{"compound": "MnPdAs", "space_group": "P4/nmm", "method": "DFT (PBE)", "calculated energy band gap [eV]": 0.0}